First-principles data

Calculations on a surface O atom (bonded to H and 2 Hf, and to Al of the adsorbate; 0.1 Å above the adsorbate-free surface's top heavy atom) beside the adsorbed product of the step O-H* + AlCl3 → O-AlCl2* + HCl on hydroxylated m-HfO2(001) at a bridging OH coverage of 7.6 nm⁻² (coverage 0.95 per nm²) with HSE06 ΔSCF on r²SCAN+rVV10 geometries (remark: its lab check passed, but had no case like this; the product may have lower forms) yield a core-level O 1s binding energy (from the vacuum level of the adsorbate-free surface, calibrated to one measured line) of 537.44 eV and a core-level O 1s binding-energy shift (relative to the substrate's own line) of 2.13 eV.
Calculations on a surface O atom (bonded to H and Si, and to Hf of the adsorbate; level with the adsorbate-free surface's top heavy atom) beside the adsorbed product of the step O-Hf(OEt)3* → O-HfH(OEt)2* + MeCH=O (earlier: Hf(OEt)4 monomer binds at O-H and loses OEt as EtOH) on α-cristobalite SiO2(101) slab with single (Q3) silanols at a coverage of 4.9 nm⁻² (coverage 0.61 per nm²) with r²SCAN ΔSCF on r²SCAN+rVV10 geometries (remark: its lab check passed, but had no case like this; the product may have lower forms) yield a core-level O 1s binding energy (from the vacuum level of the adsorbate-free surface, calibrated to one measured line) of 539.25 eV, a core-level O 1s binding-energy shift (relative to the substrate's own line) of 1.28 eV, an initial-state part of the O 1s shift (relative to the substrate's own line) of 1.06 eV and a final-state (screening) part of the O 1s shift (relative to the substrate's own line) of 0.22 eV.